DFT results

r²SCAN with spin-orbit coupling, self-consistent gives Nb2Fe3Co [P63/mmc] a K (self-consistent r2SCAN+SOC) of 1.58 MJ/m³ and a self-consistent r2SCAN magnetic anisotropy energy per magnetic atom of 0.201 meV. r²SCAN with spin-orbit coupling, self-consistent predicts that MnAl5 [R-3c] has a K (self-consistent r2SCAN+SOC) of 0.12 MJ/m³ and a self-consistent r2SCAN magnetic anisotropy energy per magnetic atom of 0.0692 meV. r²SCAN with spin-orbit coupling, self-consistent predicts that Ta4MoFe [P4/mmm] has a K (self-consistent r2SCAN+SOC) of 1.65 MJ/m³ and a self-consistent r2SCAN magnetic anisotropy energy per magnetic atom of 1.007 meV. r²SCAN with spin-orbit coupling, self-consistent gives Mn7GeN2 [P4/mmm] a K (self-consistent r2SCAN+SOC) of -0.80 MJ/m³ and a self-consistent r2SCAN magnetic anisotropy energy per magnetic atom of -0.090 meV. r²SCAN with spin-orbit coupling, self-consistent gives CeFe3B2 [Cmmm] a K (self-consistent r2SCAN+SOC) of 0.49 MJ/m³ and a self-consistent r2SCAN magnetic anisotropy energy per magnetic atom of 0.071 meV. r²SCAN with spin-orbit coupling, self-consistent gives Tc3Co [P6_3/mmc] a K (self-consistent r2SCAN+SOC) of -1.01 MJ/m³ and a self-consistent r2SCAN magnetic anisotropy energy per magnetic atom of -0.333 meV. r²SCAN with spin-orbit coupling, self-consistent predicts that Fe3Al2Ge [P-3m1] has a K (self-consistent r2SCAN+SOC) of 1.75 MJ/m³ and a self-consistent r2SCAN magnetic anisotropy energy per magnetic atom of 0.267 meV. r²SCAN with spin-orbit coupling, self-consistent predicts that Fe6AlGe [P4/mmm] has a K (self-consistent r2SCAN+SOC) of 2.139 MJ/m³ and a self-consistent r2SCAN magnetic anisotropy energy per magnetic atom of 0.216 meV.